DFT results

copper monofluorophosphate in P-1, triclinic, (111) surface, terminated by OF over Cu / DFT (r2SCAN) / moment within spheres of topmost atoms (Cu): 0.65 μB
Ga3Ni4Mn in R-3m, rhombohedral, (01-18) surface, terminated by Ga3Ni4Mn over Ga3Ni4Mn / DFT (r2SCAN) / moment within spheres of topmost atoms (Ni): 0.33 μB / moment within spheres of topmost atoms (Mn): 4.07 μB